1. polar o-phase (Pca21) Hf0.5Zr0.5O2 (011) film with 8 layers of metal ions and vacuum on both sides, polar axis c, Hf and Zr in alternate planes, at -3% biaxial strain, with 1 × (OH⁻ added on the positive face and H⁺ added on the negative face) per 35 Å² cell: one-shot HSE06 on r2SCAN+rVV10 orbitals and geometries (remark: not checked against measurements; the bare film is only metastable; it may have no barrier to the lower form; only metastable) energy change from the bare film (per pair of charges put on the faces, taking up H2O, negative if favorable) -4.059 eV
2. polar o-phase (Pca21) HfO2 (011) film with 8 layers of metal ions and vacuum on both sides, polar axis c, with 2 × (F⁻ added on the positive face and O replaced by F on the negative face) per 37 Å² cell: r2SCAN+rVV10 (remark: not checked against measurements; includes the effect of the field from its faces' net charge; the bare film is only metastable; it may have no barrier to the lower form; only metastable) energy change from the bare film (per pair of charges put on the faces, taking up HF and giving off H2O, negative if favorable) -2.778 eV
3. a free-standing (100) film of 6 cation layers cut from antipolar orthorhombic (Pbca) ZrO2, indexed on a 10.1 × 5.3 × 5.1 Å cell, with 2 HF taken up on each face per 27 Å² cell: r2SCAN+rVV10 (remark: not checked against measurements; the bare film is only metastable) energy change from the bare film (per HF taken up, negative if favorable) -2.455 eV